{"compound": "Zn2Ga3AlO8", "space_group": "R-3m", "system": "+3.6% shear strain between [1-100] and [0001]", "method": "r2SCAN", "strain energy [meV/atom]": 3.551, "τ [GPa]": 3.033}
{"compound": "calcium iron nickel carbide (Ca4FeNi2C5)", "space_group": "C2/m", "system": "(001) plane strained biaxially by +1.5%", "method": "MACE-MPA-0 (machine-learned potential)", "remark": "not the ground state", "strain energy [meV/atom]": 1.796, "average in-plane stress (tensile positive) [GPa]": 1.182}
{"compound": "Si3Ge6C", "space_group": "R3m", "system": "uniaxial strain ∥ [0001]: -2%", "method": "PET-OMat-S (machine-learned potential)", "strain energy [meV/atom]": 4.034, "axial stress under uniaxial loading (tensile positive) [GPa]": -3.187}
{"compound": "Hf4SnS7Se3", "space_group": "P3m1", "system": "uniaxial strain ∥ [11-20]: +0.8%", "method": "PET-OMat-S+D3(BJ) (machine-learned potential)", "strain energy [meV/atom]": 0.547, "axial stress under uniaxial loading (tensile positive) [GPa]": 0.955}
{"compound": "intermetallic URhIn", "space_group": "P-62m", "system": "(0001) plane strained biaxially by +0.5%", "method": "MACE-MPA-0 (machine-learned potential)", "strain energy [meV/atom]": 0.250, "average in-plane stress (tensile positive) [GPa]": 0.374}
{"compound": "CuZnHgBSe4", "space_group": "I-4", "system": "uniaxial strain ∥ [100]: +1%", "method": "PBEsol", "strain energy [meV/atom]": 0.381, "axial stress under uniaxial loading (tensile positive) [GPa]": 0.568}
{"compound": "intermetallic MoPt5Cu4", "space_group": "P4/mmm", "system": "(001) plane strained biaxially by +2%", "method": "SevenNet-0 (machine-learned potential)", "strain energy [meV/atom]": 7.750, "average in-plane stress (tensile positive) [GPa]": 4.035}
{"compound": "β-CsSnBr3", "system": "(001) plane strained biaxially by +1.5%", "method": "r2SCAN", "strain energy [meV/atom]": 1.897, "average in-plane stress (tensile positive) [GPa]": 0.564}
{"compound": "intermetallic MnNi6Zn", "space_group": "P-6m2", "system": "uniaxial strain ∥ [1-100]: -3.6%", "method": "r2SCAN", "remark": "doubtful", "strain energy [meV/atom]": 10.05}
{"compound": "Pb2CdSnSe2S2", "space_group": "Pm", "system": "(100) plane strained biaxially by -1.6%", "method": "SOGGA11", "strain energy [meV/atom]": 3.341, "average in-plane stress (tensile positive) [GPa]": -1.186}
{"compound": "ilmenite-type ZnGeO3", "system": "strained +0.75% in shear between [0001] and [1-100]", "method": "r2SCAN", "strain energy [meV/atom]": 0.062, "τ [GPa]": 0.226}
{"compound": "Pb6SSe4Te", "space_group": "P3m1", "system": "(0001) plane strained biaxially by -2.4%", "method": "r2SCAN", "strain energy [meV/atom]": 8.320, "average in-plane stress (tensile positive) [GPa]": -1.876}
{"compound": "barium cadmium sulfide (Ba2CdS3)", "space_group": "Pnma", "system": "strained +1.8% in shear between [100] and [001]", "method": "r2SCAN", "strain energy [meV/atom]": 0.732, "τ [GPa]": 0.456}
{"compound": "cadmium mercury zinc selenide (Cd2Hg2ZnSe5)", "space_group": "I-4m2", "system": "uniaxial strain ∥ [001]: -1%", "method": "r2SCAN", "strain energy [meV/atom]": 0.256, "axial stress under uniaxial loading (tensile positive) [GPa]": -0.264}
{"compound": "Cs2NaCoC6N6", "space_group": "Fm-3m", "system": "(001) plane strained biaxially by +1.2%", "method": "MACE-MPA-0 (machine-learned potential)", "strain energy [meV/atom]": 0.927, "average in-plane stress (tensile positive) [GPa]": 0.575}
{"compound": "Hg3Be5S7Se", "space_group": "P3m1", "system": "+0.8% biaxial strain in the (10-10) plane", "method": "r2SCAN", "strain energy [meV/atom]": 1.115, "average in-plane stress (tensile positive) [GPa]": 1.248}
{"compound": "Pb4Ge3Sn", "space_group": "Cmm2", "system": "+1% biaxial strain in the (100) plane", "method": "PET-OMat-S (machine-learned potential)", "remark": "doubtful: it relaxed to a cell whose proportions differ from the given one's by over 8%", "strain energy [meV/atom]": 1.171, "average in-plane stress (tensile positive) [GPa]": 0.540}
{"compound": "niobium silicide (Nb3Si2)", "space_group": "P4/mbm", "system": "under biaxial strain of +1.6% in the (100) plane, other dimensions fixed", "method": "MACE-MPA-0 (machine-learned potential)", "strain energy [meV/atom]": 11.35, "average in-plane stress (tensile positive) [GPa]": 6.820}
{"compound": "KNaSr2Cl6", "space_group": "R3", "system": "+0.75% uniaxial strain along [11-20]", "method": "PBEsol", "strain energy [meV/atom]": 0.071, "axial stress under uniaxial loading (tensile positive) [GPa]": 0.145}
{"compound": "hexagonal InGaO3", "space_group": "P63/mmc", "system": "+1.5% shear strain between [1-100] and [0001]", "method": "PBEsol", "strain energy [meV/atom]": 0.749, "τ [GPa]": 1.385}
{"compound": "intermetallic RhCo3Ni2Ga6", "space_group": "I4/mmm", "system": "(110) plane strained biaxially by +1.5%", "method": "SevenNet-0 (machine-learned potential)", "strain energy [meV/atom]": 1.483, "average in-plane stress (tensile positive) [GPa]": 1.288}
{"compound": "TaWMo4CuIr", "space_group": "Pmm2", "system": "(010) plane strained biaxially by +1%", "method": "HISS", "strain energy [meV/atom]": 5.660, "average in-plane stress (tensile positive) [GPa]": 5.971}
{"compound": "B2 NiMn", "system": "(001) plane strained biaxially by +1%", "method": "MACE-MPA-0 (machine-learned potential)", "strain energy [meV/atom]": 1.094, "average in-plane stress (tensile positive) [GPa]": 1.439}
{"compound": "hafnium indium telluride (Hf2InTe4)", "space_group": "P2/m", "system": "uniaxial strain ∥ [010]: +1%", "method": "SevenNet-l3i5 (machine-learned potential)", "strain energy [meV/atom]": 0.393, "axial stress under uniaxial loading (tensile positive) [GPa]": 0.363}
{"compound": "Co2Ni3Cu2Al7", "space_group": "Amm2", "system": "-3% biaxial strain in the (010) plane, other dimensions held", "method": "MACE-MPA-0 (machine-learned potential)", "strain energy [meV/atom]": 30.71, "average in-plane stress (tensile positive) [GPa]": -14.78}
{"compound": "CeSF", "space_group": "P4/nmm", "system": "(001) plane strained biaxially by +0.75%", "method": "PET-OMat-S (machine-learned potential)", "strain energy [meV/atom]": 0.839, "average in-plane stress (tensile positive) [GPa]": 0.932}
{"compound": "niobium boride (Nb5B6)", "space_group": "Cmmm", "system": "+1.5% strain along the [010] axis, no transverse cell relaxation", "method": "CHGNet 0.3.0 (machine-learned potential)", "strain energy [meV/atom]": 2.631, "axial stress under uniaxial loading (tensile positive) [GPa]": 4.620}
{"compound": "Sr3V2O8", "space_group": "C2", "system": "-0.8% biaxial strain in the (001) plane", "method": "PBEsol", "strain energy [meV/atom]": 0.913, "average in-plane stress (tensile positive) [GPa]": -1.080}
{"compound": "pyrite-type SiN2", "system": "uniaxial strain ∥ [001]: -2.4%", "method": "r2SCAN", "strain energy [meV/atom]": 10.62, "axial stress under uniaxial loading (tensile positive) [GPa]": -19.55}
{"compound": "Eu2PBr", "space_group": "R-3m", "system": "+2% uniaxial strain along [11-20], other dimensions held", "method": "SevenNet-0 (machine-learned potential)", "strain energy [meV/atom]": 2.361, "axial stress under uniaxial loading (tensile positive) [GPa]": 1.263}
{"compound": "titanium niobium nitride (TiNbN2)", "space_group": "P4/mmm", "system": "(001) plane strained biaxially by -0.8%", "method": "HSE06", "remark": "doubtful", "strain energy [meV/atom]": 3.730}
{"compound": "lead tin selenide (PbSnSe2)", "space_group": "Amm2", "system": "+2% strain along the [010] axis, no transverse cell relaxation", "method": "r2SCAN+rVV10", "strain energy [meV/atom]": 2.768, "axial stress under uniaxial loading (tensile positive) [GPa]": 1.633}